Simulation summary

## Na3CrO4 (0 1 0) in Pmn21
DFT (r2SCAN) results
E_surf: 0.41 J m⁻²

## ThCu4Zn (1 1 0) in F-43m
DFT (r2SCAN) results
E_surf: 1.62 J m⁻²

## Sr6HfO8 (3 1 1) in Fm-3m
DFT (r2SCAN) results
E_surf: 1.16 J m⁻²

## LiSbTe2 (0001) in P-3m1
r²SCAN+rVV10 results
E_surf: 0.41 J m⁻²